Simulation summary

Within rev-vdW-DF2, CH₂C(CH)O* + O* → CH₂C(C)O* + OH* on Ru(10-11) (remark: this method missed its lab check) is found to have an Ea relative to separately adsorbed reactants of 1.36 eV.
CH3NHCH2CH adsorbed on Ni/Si-terminated NiSi(111) was studied in optB88-vdW//rev-vdW-DF2 (remark: the same calculation in rev-vdW-DF2 missed its lab check), where its ΔEf (vs. CH₄(g), NH₃(g), H₂(g)) equals 1.38 eV.
an isolated pair of neutral Na and Sc atoms (lowest electronic state found, relative to the separate atoms) was studied in scalar-relativistic Hartree-Fock (remark: not checked against measurements), where its pair interaction energy at an interatomic distance of 2.6 Å equals 0.922 eV and its pair interaction energy at an interatomic distance of 2.8 Å equals 0.520 eV.
Within rev-vdW-DF2, CH₃NCH₂ on the Al/Co-terminated (110) surface of CoAl is found to have a ΔE_ZPE upon adsorption of 0.01 eV, a Bader net charge Q_ads of -0.92 e, a work-function difference between the surface with and without the adsorbate, one adsorbate per 0.91 nm² of -0.80 eV and an upper end of the adsorbate's harmonic vibrational spectrum of 3000 cm^-1.
an isolated neutral Cr–Rh atom pair (lowest electronic state found, classical scattering, repulsive part of the potential, vs. center-of-mass energy) was studied in scalar-relativistic ωB97M-V (remark: not checked against measurements), where its σm at 100 eV equals 3.66 Å², its σm at 300 eV equals 2.38 Å², its σm at 1000 eV equals 1.36 Å² and its σm at 3000 eV equals 0.716 Å².
Interstitial O in Ni3Si (Pm-3m) was studied in LAK + defect scattering theory (remark: not checked against measurements), where its dilute-limit defect resistivity per at.% equals 47.4 μΩ cm per at.%.
Aluminum-site molybdenum (Mo_Al) in zinc-blende AlP (F-43m) (charge state +1, 2 unpaired electrons, free-carrier scattering neglected, defect concentration 1 × 10²⁰ cm⁻³) was studied in PBEsol (partly with r²SCAN force constants) + T-matrix and Boltzmann transport (remark: the same calculation in r2SCAN missed its lab check on dopants that give free carriers; the defect's scattering is probably a little low; leaves out scattering by the defect's spin or reorientation), where its average inverse relaxation time for phonon-defect scattering at 1 THz equals 0.40 ns⁻¹, its average inverse relaxation time for phonon-defect scattering at 1.5 THz equals 2.9 ns⁻¹, its average inverse relaxation time for phonon-defect scattering at 2 THz equals 20 ns⁻¹, its average inverse relaxation time for phonon-defect scattering at 3 THz equals 130 ns⁻¹, its average inverse relaxation time for phonon-defect scattering at 4 THz equals 81 ns⁻¹ and its average inverse relaxation time for phonon-defect scattering at 6 THz equals 64 ns⁻¹.
atomic carbon adsorbed as a layer on Al-terminated Al₃Ta(110) (periodic surface cell of 1.4 square nanometres) was studied in optB88-vdW//rev-vdW-DF2 (remark: not checked against measurements; the surface itself rearranges), where its average formation energy per adsorbed species at 9.3 per square nanometre, relative to CH₄ and H₂ in the gas phase equals 1.94 eV and its average formation energy per adsorbed species at 10.0 per square nanometre, relative to CH₄ and H₂ in the gas phase equals 1.94 eV.
Within binary-encounter-Bethe (BEB) theory on Hartree-Fock orbitals with an ωB97M-V threshold, gaseous ZrEtCl2 (name: dichloro(ethyl)zirconium) (remark: not checked against measurements; Hartree-Fock's electronic state may differ from DFT's) is found to have a total electron-impact ionization cross section at the peak of 16.1 Å² and an electron energy at the peak of the ionisation cross section of 70 eV.
A Zn atom (bonded to 3 O and 1 H; to 4 O without the defect; 1.80 Å from the defect) at interstitial H (charge -1; as H on metal; nearest metals Zn at 1.6 Å, Zn at 1.8 Å, Zn at 3.3 Å, Ga at 3.4 Å and Ga at 3.7 Å) in underdense amorphous InGaZnO₄ of density 5.24 g/cm³ was studied in HSE06 on r²SCAN geometries (remark: such values missed their lab check; a learned potential made the glass; usually not the lowest form at this charge), where its QCC C_Q for Zn-67 equals -24.3 MHz.
Within HSE06-D3(BJ) on r²SCAN+rVV10 geometries, a stack of WS2, MoS2 and WS2 (bottom to top) in AbA BaB AbA stacking (sites lettered from the bottom, anions in capitals, strained to a common lattice) (remark: not checked against measurements) is found to have an electrostatic potential step Δφ across the slab (vacuum above minus below) of 0.0 mV and an out-of-plane 2D polarisation (positive upwards) of 0.000 pC/m.
a bilayer heterojunction with a MoS₂ top layer and a polar CuBiP₂S₆ bottom layer (2×2/1×1 stacking, polar layer strained to match, polarization pointing toward MoS₂ on its Cu side) was studied in optB86b-vdW (remark: not checked against measurements), where its calculated E_gap equals 1.68 eV.
Within r²SCAN on HSE06 geometries, a magnesium–hydrogen defect pair (Mg_Hf–Hᵢ) in baddeleyite-type HfO₂ (charge 0, spin 1/2, about C1 symmetry, nucleus: O with 3 Hf at 2.08 to 2.15 Å and 1 O at 2.34 Å, 2.34 Å from the atom with the most spin) (remark: this charge is never the stable one) is found to have a ¹⁷O quadrupole coupling constant of -3.71 MHz and an integrated spin magnetization in the atom's Voronoi volume of 0.253 electrons.
the transition state for the gas-phase silylation reaction SiH₂Cl₂ + SiH₄ → SiH₃SiH₂Cl + HCl (on the singlet potential energy surface) was studied in ωB97X-D3(BJ), where its bond-forming H···Cl distance equals 1.71 Å and its Mayer bond order between the bond-forming H and Cl atoms equals 0.29.
(110) cleavage through a layer of substitutional S on Mo sites in Mo (Im-3m) (sulfur sheet concentration 3.56/nm², equivalent to 1 in every 4 primitive planar cells, neutral supercell, split at an interlayer distance of 2.23 Å and then relaxed, S on the exposed face) was studied in r²SCAN, where its workfunction (of the face with S) equals 4.77 eV.
Within ωB97M-V//ωB97X-D3(BJ), the gas-phase dissociation NI2⁻ (in loosely held pieces) → NI⁻ (as loosely held pieces) + I (remark: not checked against measurements) is found to have a ΔE of dissociation at 0 K of 2.09 eV.
Within CCSD(T)//ωB97X-D3(BJ), the electron-induced cleavage of a free HNO₃ molecule into neutral NO₂, the OH⁺ fragment ion and 2 outgoing electrons (parent molecule: nitric acid) is found to have a thermochemical threshold at 0 K of 14.95 eV.
Within r²SCAN+rVV10, a single Mg atom adsorbed on Cu(100) (remark: this method missed its lab check on metal adatoms) is found to have an Ead, free-atom reference (negative for exothermic adsorption) of -2.045 eV.
Within PBE0-D3(BJ)//ωB97X-D3(BJ), the gas-phase dissociative electron attachment e⁻ + MoCpCl(CO) → MoCp(CO) + Cl⁻ (remark: not checked against measurements; a ground state's spin is unsure) is found to have a thermochemical threshold at 0 K of 0.97 eV.
The silicon self-interstitial (Siᵢ) in Mo₅Si₃ (I4/mcm) ((Si-Si)_Si dumbbell interstitial, ~⟨001⟩ orientation) was studied in r²SCAN + dilute-defect thermodynamics (remark: not checked against measurements), where its apparent defect formation energy at 300 °C, stoichiometric composition equals 4.94 eV, its Arrhenius formation energy at 300 °C in Mo-rich material (0.2 at.% excess Mo) equals 5.65 eV and its Arrhenius formation energy at 300 °C in Si-rich material (0.2 at.% excess Si) equals 3.88 eV.
Within RPBE//rev-vdW-DF2, the reaction 12 Al(CH3)2Cl(g) + ScBr3(g) → Al3Sc(s) + 6 Al(CH3)Cl2(g) + 3 AlBr(g) + 18 CH3(g) (remark: this method missed its lab check, putting depositions too far uphill) is found to have a ZPE-uncorrected reaction energy (electronic energies only) of 34.79 eV, a reaction free energy ΔG(T = 200 °C, pi = 1 bar for each gas) of 24.62 eV, a reaction free energy ΔG(T = 300 °C, pi = 1 bar for each gas) of 22.85 eV and a reaction free energy ΔG(T = 400 °C, pi = 1 bar for each gas) of 21.09 eV.
Within a mean-field microkinetic model on rev-vdW-DF2 (worse than guessing on published processes), thermal atomic layer deposition of Ir on Ir(211) from Ir(acac)(CO)₂ and N₂H₄, with the metal precursor dosed first (doses: 10 Pa for 2 s then 100 Pa for 10 s, with 5 s purges, acac: acetylacetonate) (remark: this model missed its lab check; every site acts as a step edge in the model; the precursor already loosens a ligand as it lands; the model has no sink for the precursor's carbon, so any that stays limits growth; no growth of Ir, with solid C favoured; that may be false, as this functional puts deposition too far uphill) is found to have a net Ir GPC at 100 °C of 0.00 atoms/nm².
Within ωB97X-D3(BJ), gaseous Co(MeCp)(CO) (name: carbonyl(methylcyclopentadienyl)cobalt) is found to have a zero-point energy of 3.272 eV.
Within r²SCAN+rVV10, the reaction SiHCl3(g) → SiHCl2* + Cl* (dissociative adsorption) at the two atoms of one dimer (bare Ge and bare Ge) on otherwise H-covered Ge(001)-2×1 (2.56 nm² cell) (remark: not checked against measurements) is found to have an adsorption energy prior to reaction, negative for binding of -0.38 eV and a reaction energy relative to the separated reactants of -1.65 eV.